Sr$_{3}$Cu$_{4}$Si$_{2}$ (space group C2/m) | r2SCAN meta-GGA | g(E$_{F}$): 0.39 per eV per atom
Mg3CoAl3Si2 (space group P-62m) | r2SCAN meta-GGA | interband part of Im ε(ω) at a photon energy of 0.5 eV: 15 | interband part of Im ε(ω) at a photon energy of 0.75 eV: 5.8 | interband part of Im ε(ω) at a photon energy of 1 eV: 7.1 | interband part of Im ε(ω) at a photon energy of 1.25 eV: 13 | interband part of Im ε(ω) at a photon energy of 1.5 eV: 23 | interband part of Im ε(ω) at a photon energy of 2 eV: 29
Ni6Pt5Cu (space group Immm) | r2SCAN meta-GGA | nearest-neighbour Ni–Pt distance: 2.55 angstrom | nearest-neighbour Ni–Cu distance: 2.59 angstrom
V$_{6}$SnAs (space group Pm$\bar{3}$) | r2SCAN meta-GGA | V 3d PDOS per atom integrated over occupied states: 4.1 | centroid of the occupied V 3d PDOS (E$_{F}$ = 0): -1.39 eV | Sn 5s PDOS per atom integrated over occupied states: 1.3 | centroid of the occupied Sn 5s PDOS (E$_{F}$ = 0): -8.74 eV | Sn 5p PDOS per atom integrated over occupied states: 3.2 | centroid of the occupied Sn 5p PDOS (E$_{F}$ = 0): -3.43 eV
BaSb2S4 (space group Cmcm) | r2SCAN+rVV10 | shear modulus G: 25.5 GPa | E: 67.1 GPa | Poisson ratio: 0.32 | density: 4.70 g/cm3 | K: 61.0 GPa | universal elastic anisotropy index: 1.1
NH4NaPO3F·H2O (space group Pc) | r2SCAN+rVV10 shifted to the HSE06 gap | refractive index n (λ → ∞): 1.48 | high-frequency dielectric constant: 2.19 | index of refraction at 589 nm: 1.49 | long-wavelength refractive-index anisotropy: 0.023 | optical birefringence at 589 nm: 0.024 | Abbe value: 85
RaSrF4 (space group I41/amd) | r2SCAN meta-GGA | r2SCAN band gap without spin-orbit coupling: 6.77 eV
La$_{6}$SnAs$_{2}$Te$_{3}$ (space group C2/m) | r2SCAN+rVV10 | centroid of the occupied Sn 5p PDOS (E$_{F}$ = 0): -1.28 eV | As 4s PDOS per atom integrated over occupied states: 1.5 | centroid of the occupied As 4s PDOS (E$_{F}$ = 0): -10.54 eV | As 4p PDOS per atom integrated over occupied states: 3.8 | centroid of the occupied As 4p PDOS (E$_{F}$ = 0): -2.55 eV | Te 5s PDOS per atom integrated over occupied states: 1.6
Sr$_{2}$Rh$_{4}$InBi$_{3}$ (space group P$\bar{4}$m2) | r2SCAN meta-GGA | net magnetization: 0.0 μB per atom
TlSrAsS$_{4}$ (space group P2$_{1}$/m) | r2SCAN+rVV10 shifted to the HSE06 gap | refractive index n (λ → ∞): 2.35 | high-frequency dielectric constant: 5.54 | index of refraction at 589 nm: 2.49 | long-wavelength refractive-index anisotropy: 0.081 | optical birefringence at 589 nm: 0.104 | threshold energy for direct absorption of 1 per micrometer: 3.10 eV
TlCuHg$_{2}$F$_{8}$ (space group P$\bar{1}$) | r2SCAN+U | mean Tl Bader volume: 18.3 Å^3 | mean Cu Bader volume: 10.6 Å^3 | mean Hg Bader volume: 17.8 Å^3 | mean F Bader volume: 13.1 Å^3
CaCo2Cl6 (space group C2/m) | r2SCAN+U+rVV10 | effective mass of holes in the a direction: 4.9 m_e | hole eff. mass (b direction): 6.6 m_e | m$_{h}$* (⊥ ab plane): 13 m_e
NbMo$_{2}$ (space group I4/mmm) | r2SCAN meta-GGA | g(E$_{F}$): 0.45 per eV per atom
VW4Si10 (space group I4/mmm) | r2SCAN meta-GGA | density of states at the Fermi level with spin-orbit coupling: 0.18 per eV per atom | spin-orbit-corrected cohesive energy E$_{coh}$: 5.75 eV atom⁻¹
YFeRhGe2 (space group I-4m2) | r2SCAN meta-GGA | principal component of the electric field gradient at the germanium site: 5.97 ×10²¹ V/m² | quadrupole asymmetry parameter for germanium: 0.44 | Ge quadrupolar coupling constant C$_{Q}$ (absolute value): 28.3 MHz | highest pure quadrupole resonance frequency of germanium: 4.64 MHz
MnRh$_{6}$Ir (space group P4/mmm) | r2SCAN meta-GGA | net magnetization: 0.0 μB per atom